DFT results

At the HSE06-D3//r²SCAN+rVV10 level, SO<sub>2</sub> on partially silylated alpha-cristobalite SiO<sub>2</sub>(101) with 2.4 OSiMe3 and 2.4 OH per nm² (molecularly adsorbed at 0.61 per nm²) (remark: not checked against measurements; distant slab atoms move, so it may depend on the cell's size; one of several forms of this termination; at best metastable, as a reacted form is lower in r2SCAN+rVV10) shows an energy of adsorption, negative when adsorption is favorable of -0.56 eV.
According to RPBE-D3//r²SCAN+rVV10, Ru(acac)3 adsorbed on amorphous Al2O3 with 7.2 OH per nm² (molecularly adsorbed at 0.45 per nm²) (remark: not checked against measurements; partly dissociated, with a bond stretched by over 18%; one small patch, and a learned potential made the glass; the surface is metastable, as it has a lower form; a bond of the surface opens) has an energy of adsorption, negative when adsorption is favorable of -1.77 eV.
According to optB88-vdW//rev-vdW-DF2, adsorbed SiH<sub>4</sub> on the silicon-terminated (111) surface of C54-phase TiSi<sub>2</sub> already bearing 7.3 chlorine adatoms per square nanometer (surface cell area 1.36 nm²) (remark: the same calculation in rev-vdW-DF2 missed its lab check on clean surfaces; the surface itself rearranges; the layer rearranges into a lower form than its reference; may include a further rebuilding of the surface) has an E<sub>ad</sub> (negative = bound) of -0.36 eV.
According to rev-vdW-DF2, atomic I adsorbed on Si-terminated MnP-type RhSi(011) (axes b < a < c) (remark: this method missed its lab check) has an E<sub>ad</sub> (negative = bound) of -2.57 eV and a ΔE<sub>form</sub> (ref. HI(g) and H<sub>2</sub>(g)) of -1.44 eV.